Computed values

* LaScGa2 (Fm-3m), (110) face, 5.0 Å film: HISS work function 2.9 eV
* NiCu (Pnma), (100) face, 10.5 Å film: PBEsol work function 4.9 eV
* ScAl2Si2 (P-3m1), (0001) face, 12.3 Å film: HSE12 work function 4.1 eV
* FrCrSe2 (R3m), (11-20) face, 3.9 Å film: rMGGAC (remark: doubtful) work function 3.4 eV
* Sr2PtSn6 (P-3m1), (10-10) face, 11.6 Å film: v2-sregTM work function 3.2 eV
* Ba2Sr2Ca3 (P-1), (100) face, 7.7 Å film: r2SCAN+SOC work function 2.5 eV
* MgRuO4 (P2/c), (001) surface, 12.6 Å film: BEEF-vdW work function 6.0 eV
* NbNi3, (001)-oriented slab, about 14 Å thick, with Sn for the outermost Nb: PBEsol work function 4.7 eV
* MgZrIrAl (F-43m), (110) face, 9.0 Å film: PBEsol work function 3.7 eV
* V3WRu2 (Cmmm), (010) surface, 6.4 Å film: LDA work function 5.0 eV
* Sc3Ru2Al (P4/mmm), (110) face, 9.1 Å film: r2SCAN work function 4.0 eV
* Fe2CoNi4 (I4/mmm), (110) face, 8.7 Å film: r2SCAN work function 4.6 eV
* TaW3N4 (P-6m2), (11-20) face, 4.3 Å film: PBEsol work function 4.2 eV
* Nb2Co3Zn2 (R-3m), (0001) face, 12.6 Å film: r2SCAN+rVV10 work function 4.7 eV
* CaAgGe2 (Pnma), (001) face, 11.1 Å film: HSE06 work function 4.0 eV
* Hf2Ni2AlSb (I-42d), (100) face, 10.5 Å film: PBEsol work function 4.1 eV
* Ti3Cu2O (P4_132), (001) face, 8.3 Å film: r2SCAN work function 3.8 eV
* Y3Rh2Au3 (P-62m), (10-10) surface, 18.5 Å film: r2SCAN work function 3.4 eV
* Mn2Fe5Co (I4mm), (100) face, 7.9 Å film: PBEsol work function 4.9 eV
* TiRu2Si (Fm-3m), (110) surface, 18.9 Å film: r2SCAN work function 4.3 eV
* LaPtPdIn (P-6m2), (11-20) face, 11.5 Å film: optB88-vdW work function 3.8 eV
* cesium hexabromotungstate(IV) (Fm-3m), (111) face, 12.2 Å film: r2SCAN+rVV10 work function 4.2 eV
* In2GaN3 (P-3m1), (10-10) face, 11.0 Å film: LAK work function 5.1 eV
* CaSn2, (10-10) film, about 12 Å thick, with Ge for the outermost Sn: LDA (remark: doubtful) work function 4.4 eV
* TiV2Si6 (C222), (001) face, 19.1 Å film: r2SCAN work function 4.2 eV
* ZrBi (P4/nmm), (100) surface, 11.9 Å film: PBEsol work function 3.9 eV
* Sn4PSe3 (I4/mmm), (100) face, 14.5 Å film: EV93 work function 3.7 eV
* Pd3AgCu2 (P-3m1), (10-10) surface, 9.4 Å film: TM (remark: doubtful) work function 4.8 eV
* YZr5In6 (Immm), (001) surface, 13.4 Å film: optPBE-vdW work function 4.1 eV
* Ti3AgS6 (R-3), (11-20) face, 5.8 Å film: r2SCAN work function 5.0 eV
* SrLaIn (P6_3/mmc), (10-10) face, 9.7 Å film: LDA work function 3.4 eV
* Ti5Zn4Al (P4/mmm), (110) face, 7.9 Å film: HSE06 (remark: doubtful) work function 3.8 eV